First-principles data

clean TiN(100) surface, surface N atom (bonded to 5 Ti, and to Ga of the adsorbate; 0.1 Å below the adsorbate-free surface's top heavy atom) beside the adsorbed product of the step GaMe3 → GaMe2* + Me*, surface concentration Γ = 0.86 nm⁻²
functional: RPBE ΔSCF on r²SCAN+rVV10 geometries
remark: its lab check passed, but had no case like this; the program warned about the relaxation's electronic state; the product may have lower forms
N 1s BE (vs. EF, one-point calibration to experiment): 396.99 eV
XPS chemical shift of N 1s from the substrate component: -0.23 eV

clean AlN(10-10) surface, N atom (bonded to N and O) of intact adsorbed N2O, surface concentration Γ = 1.08 nm⁻²
functional: r²SCAN ΔSCF on r²SCAN+rVV10 geometries
remark: its lab check passed, but had no case like this; less sure, as electrons probably drifted into a level that the hole pulls down
N 1s core ionization energy (relative to the vacuum level of the surface with no adsorbate, calibrated using one experimental peak): 405.53 eV
XPS chemical shift of N 1s from the substrate component: 4.42 eV
relaxation contribution to the N 1s chemical shift with respect to the substrate peak: 0.73 eV